Simulation summary

Mo1 N3 W2 (#187)
functional: DFT-PBEsol
density of states within about 0.2 eV of the Fermi energy: 0.543 states/eV per atom
GH: 167.7 GPa
aggregate Young's modulus Y (VRH): 439.8 GPa
elastic modulus C11: 671.3 GPa
elastic modulus C12: 207.1 GPa
elastic modulus C13: 253.0 GPa

HgCuO (Cmme), on the lattice of InCuO
functional: WC
density of states within about 0.2 eV of the Fermi energy: 0.387 states/eV per atom

epsilon-TiH2, -1.6% biaxial strain in the (001) plane
functional: vdW-DF2
density of states within about 0.2 eV of the Fermi energy: 0.649 states/eV per atom
⟨vF⟩: 1.760 10⁵ m/s
elastic strain energy: 0.610 meV/atom
avg. in-plane stress (+ = tension): 0.114 GPa

MgHfNb2 (Pmm2), at 8 GPa
functional: DFT-PBEsol
density of states within about 0.2 eV of the Fermi energy: 1.067 states/eV per atom

Pb2 Rh1 (#140)
functional: revTPSS
density of states within about 0.2 eV of the Fermi energy: 0.495 states/eV per atom

Al2 Pt1 Ti1 (#225), +1% uniaxial strain along [110], other dimensions held
functional: AM05
density of states within about 0.2 eV of the Fermi energy: 0.858 states/eV per atom
⟨vF⟩: 2.468 10⁵ m/s
spin polarization near the Fermi level: 45.44 %
highest spin moment of any atom: 1.270 μ_B

C2 Ga1 N1 (#25)
functional: DFT-PBEsol
density of states within about 0.2 eV of the Fermi energy: 0.078 states/eV per atom

Al7 Co1 (#187)
functional: DFT-PBE
density of states within about 0.2 eV of the Fermi energy: 0.435 states/eV per atom
spin polarization near the Fermi level: -10.95 %
highest spin moment of any atom: 0.458 μ_B

Co1 Cu1 P1 Sb1 (#156), -1% biaxial strain in the (11-20) plane
functional: RPBE
density of states within about 0.2 eV of the Fermi energy: 0.545 states/eV per atom
⟨vF⟩: 4.837 10⁵ m/s
elastic strain energy: 1.347 meV/atom
avg. in-plane stress (+ = tension): -1.338 GPa

Bi2 In2 Pd3 (#12), on the lattice of Ni3In2Bi2
functional: DFT (LDA)
density of states within about 0.2 eV of the Fermi energy: 0.388 states/eV per atom

Ta2NbP3 (Amm2)
functional: DFT-PBE
density of states within about 0.2 eV of the Fermi energy: 0.163 states/eV per atom

La1 Pt5 (#191)
functional: DFT-PBEsol
remark: doubtful
density of states within about 0.2 eV of the Fermi energy: 0.632 states/eV per atom

Co2 Ni1 Si6 (#164), -1.5% biaxial strain in the (0001) plane, other dimensions held
functional: DFT-PBE
density of states within about 0.2 eV of the Fermi energy: 0.210 states/eV per atom

B2 Co1 Fe1 (#11)
functional: DFT-PBEsol
density of states within about 0.2 eV of the Fermi energy: 0.664 states/eV per atom
spin polarization near the Fermi level: -67.71 %
highest spin moment of any atom: 0.998 μ_B

Si4 Ta1 W1 (#65)
functional: DFT-PBE
density of states within about 0.2 eV of the Fermi energy: 0.238 states/eV per atom

Al4 Cu2 Ni1 Pt1 (#25)
functional: DFT-r2SCAN
density of states within about 0.2 eV of the Fermi energy: 0.233 states/eV per atom

Ba2SbTaO6 (P4/mmm)
functional: DFT-PBEsol
density of states within about 0.2 eV of the Fermi energy: 0.117 states/eV per atom

zinc blende Sn0.5Ge0.5, -1% biaxial strain in the (110) plane
functional: LAK
density of states within about 0.2 eV of the Fermi energy: 0.008 states/eV per atom

MgPd3 (Cmmm)
functional: LAK
remark: doubtful: the average over energy may be far from the value at the Fermi level itself, and can even change the other way
density of states within about 0.2 eV of the Fermi energy: 0.567 states/eV per atom
⟨vF⟩: 4.765 10⁵ m/s

ordered Hf0.5Ti0.5N (#12)
functional: WC
density of states within about 0.2 eV of the Fermi energy: 0.397 states/eV per atom

Re1 S4 W1, isolated sheet
functional: DFT-r2SCAN
density of states within about 0.2 eV of the Fermi energy: 0.518 states/eV per atom

C1 Cr1 N1 Zr1 (#160), -1.5% biaxial strain in the (0001) plane
functional: DFT-PBE
remark: not the ground state
density of states within about 0.2 eV of the Fermi energy: 0.582 states/eV per atom
⟨vF⟩: 2.993 10⁵ m/s
spin polarization near the Fermi level: 52.36 %
highest spin moment of any atom: 2.045 μ_B

InAlAsSb (R3m)
functional: DFT-PBE
remark: doubtful
density of states within about 0.2 eV of the Fermi energy: 0.052 states/eV per atom

Co2 Ni3 Pd1 Ru2 (#25), on the lattice of Fe2Co2PdNi3
functional: WC
density of states within about 0.2 eV of the Fermi energy: 1.541 states/eV per atom
spin polarization near the Fermi level: -10.48 %
highest spin moment of any atom: 1.272 μ_B